compound  system  theory  remark  result
near-interfacial V_O defect with one S atom added, a-Al$_{2}$O$_{3}$ on a-InGaZnO$_{4}$  0.6 angstroms inside the Al$_{2}$O$_{3}$ (amorphous) from interface 1  HSE  one site in one model; includes a wider rearrangement of the stack; its depth differs with its charge; this method missed its lab check  transition level above valence band of amorphous InGaZnO4 (+4/+2) 1.74 eV
an O vacancy near the interface of amorphous SiO2 on amorphous InGaZnO4 (model 2)  2.3 Å into the amorphous InGaZnO4 from interface 1  TASK  one site in one model; one charge is only metastable; the defect moves or rebonds away from this site; an unsure charge correction; a lower structure may be missing; the same calculation in HSE06 missed its lab check  transition level above valence band of amorphous InGaZnO4 (+2/+1) 3.94 eV